Calculated properties

Calculations on an In dopant on a Ca site (site 3 of 3) in calcium metagermanate wollastonite [P-1] (1 out of 6) with DFT-r2SCAN yield a lattice constant a of 7.303 Å, a lattice constant b of 7.544 Å, a lattice constant c of 8.147 Å, a mean distance from the doped site to its 6 nearest neighbours of 2.377 Å and a change in volume per atom of 0.208 %. With DFT-r2SCAN, we obtain for TaW3Mo3N7 [Cm] a lattice constant a of 7.566 Å, a lattice constant b of 2.874 Å and a lattice constant c of 13.18 Å. Calculations on a W dopant on a Nb site in Zr2Ti2NbN5 [R-3m] (1 out of 4) with DFT-r2SCAN yield a lattice constant a of 3.118 Å, a lattice constant c of 38.33 Å, a mean distance from the doped site to its 6 nearest neighbours of 2.211 Å and a change in volume per atom of -0.297 %. With DFT-PBEsol, we obtain for Y3Si4 [Cmcm] a lattice constant a of 3.935 Å, a lattice constant b of 10.42 Å and a lattice constant c of 13.53 Å.